DFT results

Crystal, Space group, Method, Result, measured
lithium europium gallium fluoride LiEuGaF6, "P-31c, trigonal", r2SCAN, magnetic moment per atom 0.78 μB/atom, -
Al2IrRhCo2Ti2, "P-4m2, tetragonal", r2SCAN, volume magnetization μ_0M 0.007 T; spin polarization ratio at the Fermi level 2 %, -
potassium scandium zirconium sulfide K3Sc3ZrS8, "R-3m, rhombohedral", r2SCAN, r2SCAN-calculated gap in the absence of spin-orbit effects 1.84 eV, -
lead telluride PbTe, "I4/mmm, tetragonal", r2SCAN+rVV10, electron effective mass m* 0.28 m₀, "PbTe (halite, Fm-3m): electron mass = 0.21 m_e (density-of-states)"
Zr-Pd-Al compound ZrPd6Al5, "Cmmm, orthorhombic", r2SCAN, Drude plasma frequency 4.29 eV; square root of the mean-square Fermi velocity 5.50 ×10⁵ m/s; resistivity–mean free path product (ρλ) 16.0 ×10⁻¹⁶ Ω m²; minimum unscreened plasma frequency 3.07 eV; Drude plasma energy (maximum over directions) 5.07 eV; resistivity × MFP along the best axis 11.7 ×10⁻¹⁶ Ω m², -
SrAg2GeSe2S2, C2, r2SCAN + SOC, hole-band spin splitting 0.00 meV; SOC-induced conduction-band spin splitting 0.00 meV; coefficient α of the linear-in-k spin splitting in the conduction band 0.10 eV Å, -
Ca-Ag-Al compound Ca2Ag5Al4, "Fmmm, orthorhombic", r2SCAN, maximum ρλ over the transport axes 22.9 ×10⁻¹⁶ Ω m², -
quadruple perovskite Ru4Cu3NaO12, -, HSE06, calculated spin-resolved band gap (one channel) 2.83 eV, -
potassium sodium tin bromide K3Na3SnBr8, "R-3m, rhombohedral", HSE06, calculated smallest direct gap 4.12 eV; calculated fundamental gap including spin–orbit effects 3.77 eV; calculated minimum vertical band gap in the presence of SOC 4.05 eV, -
Ca2MgAu4Al3, P-4m2, r2SCAN, imaginary dielectric function ε_2 (interband only) at 0.5 eV 107; imaginary dielectric function ε_2 (interband only) at 0.75 eV 58; imaginary dielectric function ε_2 (interband only) at 1 eV 33; imaginary dielectric function ε_2 (interband only) at 1.25 eV 30; imaginary dielectric function ε_2 (interband only) at 1.5 eV 25; imaginary dielectric function ε_2 (interband only) at 2 eV 13, -
K2Na4Ge2O7, P21, r2SCAN, K 3p orbital occupancy per atom 6.0; centroid of the occupied K 3p PDOS (E_VBM = 0) -11.87 eV; Ge 4s orbital occupancy per atom 0.6; centroid of the occupied Ge 4s PDOS (E_VBM = 0) -6.02 eV; Ge 4p orbital occupancy per atom 1.0; centroid of the occupied Ge 4p PDOS (E_VBM = 0) -2.96 eV, -
silver gold indium oxide Ag3AuIn3O8, "P-1, triclinic", HSE06, size of the largest magnetic moment inside any gold atomic sphere 0.32 μ_B; size of the largest magnetic moment inside any oxygen atomic sphere 0.24 μ_B, -
Pd4CuSb, Cmmm, r2SCAN, PDOS(E_F) of palladium 4d orbitals per eV per atom of Pd 0.31; PDOS(E_F) of copper 3d orbitals per eV per atom of Cu 0.15; PDOS(E_F) of antimony 5s orbitals per eV per atom of Sb 0.085; PDOS(E_F) of antimony 5p orbitals per eV per atom of Sb 0.47, -
Zn-In compound ZnIn3, "R-3m, rhombohedral", r2SCAN, imaginary dielectric function ε_2 (interband only) at 0.5 eV 43; imaginary dielectric function ε_2 (interband only) at 0.75 eV 26; imaginary dielectric function ε_2 (interband only) at 1 eV 17; imaginary dielectric function ε_2 (interband only) at 1.25 eV 19; imaginary dielectric function ε_2 (interband only) at 1.5 eV 25; imaginary dielectric function ε_2 (interband only) at 2 eV 31, -
gadolinium osmium oxide Gd6OsO12, "R-3, rhombohedral", HSE06, calculated energy band gap 1.39 eV, -
rubidium lanthanum yttrium telluride Rb2LaYTe4, "P2/m, monoclinic", r2SCAN+rVV10, calculated smallest direct gap 1.76 eV; calculated fundamental gap including spin–orbit effects 1.49 eV, -